Simulation summary

InGaZnO4 (R3m) with W on 25% of the Ga sites (3.1×10²¹ cm⁻³), crystal with Ga and Zn in separate layers, periodic array of neutral dopants, at the undoped r2SCAN lattice, site symmetry m, no spin-orbit coupling | r2SCAN (remark: not checked against measurements; another form is close in energy, and other methods may prefer it; its carriers are neither clearly free nor bound) | mean energy of the third-lowest majority-spin W d level in the conduction band (above the valence band edge) 3.74 eV | bottom of the third-lowest majority-spin W d level in the conduction band (above the valence band edge) 3.18 eV | top of the third-lowest majority-spin W d level in the conduction band (above the valence band edge) 4.10 eV | filling of the third-lowest majority-spin W d level in the conduction band 1.0 % | share on W of the third-lowest majority-spin W d level in the conduction band 59 %